With r2SCAN+rVV10//rev-vdW-DF2, we obtain for the reaction SiH4* → SiH3* + H* on Co/Si-terminated CoSi(100) precovered with 2.6 acac per nm² (1.56 nm² cell, acac: acetylacetonate) (remark: the same calculation in rev-vdW-DF2 missed its lab check on clean surfaces' barriers; the barrier may be too high, as the path starts above the reactants' lowest state; the slab's lower magnetic state isn't used) an activation barrier from the adsorbed reactant of 0.44 eV and a reverse activation barrier from the separately adsorbed products of 0.28 eV.

Calculations on the elementary step MoO2I2* → MoOI2* + O* on O-covered Mo(321) with 10.8 preadsorbed O atoms per nm² (A = 1.11 nm²) with optB88-vdW//rev-vdW-DF2 (remark: the same calculation in rev-vdW-DF2 missed its lab check on clean surfaces' barriers; the layer rearranges into a higher form than its reference, and a lower one may exist; it may split as it lands; the barrier may be far too high, as the path may not begin at the reactant's lowest pose; the saddle has no imaginary mode on a rigid slab) yield an activation barrier from the adsorbed reactant of 0.95 eV.

With r2SCAN+rVV10//rev-vdW-DF2, we obtain for the reaction CH3CH(CH3)NC(CH2)NCH(CH3)CH3* → CH3CH(CH3)NC(CH2)NC(CH3)CH3* + H* on Al/Cu-terminated η2-CuAl(001) (axes b < c < a) (remark: the same calculation in rev-vdW-DF2 missed its lab check) an activation barrier from the adsorbed reactant of 1.44 eV.

With r2SCAN+rVV10//rev-vdW-DF2, we obtain for cyclo[C(CH)CHCHCHCH](ads) → CHCHCHCHCCH(ads) on Ir(100) (remark: the same calculation in rev-vdW-DF2 missed its lab check) an activation barrier from the adsorbed reactant of 0.80 eV.

With r2SCAN+rVV10//rev-vdW-DF2, we obtain for the surface reaction NH3_ads → NH2_ads + H_ads on Ru(0001) with 2.9 × 10¹⁴ cm⁻² of preadsorbed CH2CHCH2 (A = 1.02 nm²) (remark: the same calculation in rev-vdW-DF2 missed its lab check on clean surfaces' barriers) an activation barrier from the adsorbed reactant of 1.01 eV, a reverse activation barrier from the separately adsorbed products of 1.63 eV and an energy of the transition state less that on the clean surface, both relative to the gas of 0.28 eV.

With r2SCAN+rVV10//rev-vdW-DF2, we obtain for the surface reaction CH3OH_ads → CH2OH_ads + H_ads on Rh(211) with 9.4 × 10¹⁴ cm⁻² of preadsorbed CO (A = 1.07 nm²) (remark: the same calculation in rev-vdW-DF2 missed its lab check on clean surfaces' barriers; the barrier may be far too high, as the path may not begin at the reactant's lowest pose; the slab's lower magnetic state isn't used) an activation barrier from the adsorbed reactant of 1.01 eV, a reverse activation barrier from the separately adsorbed products of 0.41 eV and an energy of the transition state less that on the clean surface, both relative to the gas of 0.60 eV.

With r2SCAN+rVV10//rev-vdW-DF2, we obtain for Ni(iPr-amd)2* → Ni(CH3CH(CH3)NC(CH3)NC(CH3)CH3)(iPr-amd)* + H* on Al/Ni-terminated NiAl(110) precovered with 7.3 CH3 per 100 Å² (1.64 nm² cell, iPr-amd: N,N'-diisopropylacetamidinate) (remark: the same calculation in rev-vdW-DF2 missed its lab check on clean surfaces' barriers) an activation barrier from the adsorbed reactant of 1.42 eV and an energy of the transition state relative to the gas-phase reactant of 0.18 eV.

With rev-vdW-DF2, we obtain for Co(CH2CHCH2)(CO)3* → Co(CH2CHCH)(CO)3* + H* on CoSi2(111), Si-terminated, 6.1 CH2CHCH2 nm⁻² precoverage (A = 1.49 nm²) (remark: this method missed its lab check on clean surfaces' barriers; the surface itself rearranges) an activation barrier from the adsorbed reactant of 2.34 eV and an energy of the transition state relative to the gas-phase reactant of 1.83 eV.

With rev-vdW-DF2, we obtain for the reaction Zr(cyclo[C(CH3)CHCCHCH])(MeCp)* → Zr(MeCp)* + cyclo[C(CH3)CHCCHCH]* on Al-terminated D023-ZrAl3(110) (remark: this method missed its lab check; an adsorbate's ring lies on the surface, and has nearly left its metal; the saddle has no imaginary mode on a rigid slab; the barrier may be too low, as DFT didn't follow the whole path; DFT didn't follow the whole path) an activation barrier from the adsorbed reactant of 1.15 eV.

Calculations on the transfer of CH3CH(CH2)CH3 from adsorbed Al(CH3CH(CH2)CH3)F to the Al-terminated Ni2Al3(10-11) surface leaving adsorbed AlF with r2SCAN+rVV10//rev-vdW-DF2 (remark: the same calculation in rev-vdW-DF2 missed its lab check) yield an activation barrier from the adsorbed reactant of 0.85 eV.

Calculations on the reaction AlH(CH3)2* → Al(CH3)2* + H* on Al-terminated RuAl(100) precovered with 1.9 tmm per nm² (1.07 nm² cell, tmm: trimethylenemethane) with optB88-vdW//rev-vdW-DF2 (remark: the same calculation in rev-vdW-DF2 missed its lab check on clean surfaces' barriers) yield an activation barrier from the adsorbed reactant of 1.51 eV, a reverse activation barrier from the separately adsorbed products of 0.78 eV, an energy of the transition state relative to the gas-phase reactant of -0.50 eV and an energy of the transition state less that on the clean surface, both relative to the gas of 0.42 eV.

With optB88-vdW//rev-vdW-DF2, we obtain for the decomposition of IrF6* to IrF5* + F* over Al/Ir-terminated IrAl(110) in the presence of coadsorbed CH3 (6.8 nm⁻²) (A = 1.02 nm²) (remark: the same calculation in rev-vdW-DF2 missed its lab check on clean surfaces' barriers; an adsorbed state may be short-lived; the saddle has no imaginary mode on a rigid slab) an activation barrier from the adsorbed reactant of 0.06 eV.

Calculations on cyclo[CH(SiI2)CHCHCHCH]* → cyclo[CH(SiI)CHCHCHCH]* + I* on the Si-terminated C49-TiSi2(021) surface (a < c < b setting) with rev-vdW-DF2 (remark: this method missed its lab check) yield an activation barrier from the adsorbed reactant of 0.09 eV.

With rev-vdW-DF2, we obtain for the reaction Ni(acac)2* → Ni(CH3C(O)CHC(CH2)O)(acac)* + H* on Ni/Si-terminated NiSi(111) precovered with 3.9 I per nm² (1.54 nm² cell, acac: acetylacetonate) (remark: this method missed its lab check on clean surfaces' barriers) an activation barrier from the adsorbed reactant of 1.54 eV and an energy of the transition state relative to the gas-phase reactant of -0.52 eV.

Calculations on the reaction TaCp2(NH)* → TaCp(NH)* + (Cp)* on N-terminated ε-TaN(10-11) with rev-vdW-DF2 (remark: this method missed its lab check; the barrier may be far too high, as the path may not begin at the reactant's lowest pose; an earlier saddle may be higher) yield an activation barrier from the adsorbed reactant of 0.80 eV.

Calculations on the reaction AlH3I* → AlH3* + I* on Al/Cu-terminated θ-CuAl2(101) with r2SCAN+rVV10//rev-vdW-DF2 (remark: the same calculation in rev-vdW-DF2 missed its lab check) yield an activation barrier from the adsorbed reactant of 0.20 eV.

With rev-vdW-DF2, we obtain for the reaction SiH3CH3* → CH3* + SiH3* on Ni-terminated δ-Ni2Si(100) (axes b < a < c) precovered with 2.9 CH2CHCH2 per nm² (A = 1.05 nm²) (remark: this method missed its lab check on clean surfaces' barriers; the layer rearranges into a higher form than its reference, and a lower one may exist; the barrier may be too high, as the path starts above the reactants' lowest state; an earlier saddle may be higher) an activation barrier from the adsorbed reactant of 1.26 eV and a reverse activation barrier from the separately adsorbed products of 0.89 eV.

With optB88-vdW//rev-vdW-DF2, we obtain for the reaction WOF4* → WF4* + O* on Si-terminated tetragonal WSi2(112) precovered with 3.2 N(CH3)2 per nm² (1.24 nm² cell) (remark: the same calculation in rev-vdW-DF2 missed its lab check on clean surfaces' barriers; the barrier may be too high, as the path starts above the reactants' lowest state; the surface itself rearranges; a lower path, on which other bonds change too, may exist; only an estimate, as no saddle converged; further bonds break past the saddle) an activation barrier from the adsorbed reactant of 0.85 eV.